DFT results

Task: estimate the r2SCAN+rVV10 result for SnGe4Te5 in Cm, monoclinic.
Answer: net spin moment 0.00 μB/atom

Task: estimate the HSE06 result for MgInAsSe in Pmm2, orthorhombic.
Answer: net spin moment 0.00 μB/atom

Task: estimate the r2SCAN+rVV10 result for K3Cu2SiAs3 in P-62m.
Answer: net spin moment 0.00 μB/atom

Q: What does HSE06 give for chalcopyrite-type zinc silicon phosphide?
A: The net spin moment is 0.00 μB/atom.

Task: estimate the HSE06 result for CuNbO3 in R-3c, rhombohedral.
Answer: net spin moment 0.00 μB/atom

Task: estimate the r2SCAN result for ilmenite-type lithium niobate in R-3, rhombohedral.
Answer: net spin moment 0.00 μB/atom

Q: What does r2SCAN give for Cs2NaCu5Se6 in P-4m2?
A: The net spin moment is 0.00 μB/atom.

Task: estimate the r2SCAN result for SrAl3 in Cmcm, orthorhombic.
Answer: net spin moment 0.00 μB/atom

Q: What does r2SCAN+U give for TlTiVO5 in Pnma?
A: The net spin moment is 0.00 μB/atom.

Q: What does HSEsol give for stannite Cu2HgSiTe4 in I-42m?
A: The net spin moment is 0.00 μB/atom.

Task: estimate the PBEsol result for Na2(CO2)(C2O4) in C2/c, monoclinic.
Answer: net spin moment 0.00 μB/atom

Q: What does r2SCAN give for Sc2GeS5 in Imm2, orthorhombic?
A: The net spin moment is 0.00 μB/atom.

Q: What does r2SCAN+rVV10 give for quadruple perovskite PbHg3Ti4O12 in Im-3, cubic?
A: The net spin moment is 0.00 μB/atom.

Q: What does r2SCAN+U give for KFeO2 in Pbca?
A: The net spin moment is 0.00 μB/atom.

Q: What does r2SCAN give for LiTlMg4Zn2O8 in I4/mmm, tetragonal?
A: The net spin moment is 0.00 μB/atom.

Task: estimate the r2SCAN+rVV10 result for NiNb8PTe8 in C2/m (remark: the magnetic order is undecided).
Answer: net spin moment 0.08 μB/atom